the second transition state in the aqueous cleavage of the As-O bond of As(OH)2-OAs(OH)2 (a cluster model of the native oxide of a III-V compound of As) by acid hydrolysis with H3O⁺, 3 further explicit waters, etchant at 1 mol/L, associative path; at this point: As-O breaks and H transfer
functional: ωB97M-V/SMD//B3LYP-D4
Wiberg bond order between the central As and the leaving O: 0.10
IAO-derived charge of the arsenic center: 1.40 e
intrinsic atomic orbital (IAO) charge of the departing oxygen: -0.84 e